DFT results

When the [Fe(C6H4O2)2(H2O)2]⁻ anion in water (octahedral, sextet, ligand bound by 4 phenolic O; ligand, in any protonation state: catecholate) is calculated with B3LYP-D4/C-PCM with 12 explicit outer waters, the mean bond length from Fe to the ligand's phenolic O is 2.018 Å, the d_avg(Fe–OH₂) is 2.149 Å, the hydrogen-bond number NHB (donor: solute, acceptor: outer waters) is 4 and the total number of HBs accepted from the outer solvating waters is 9.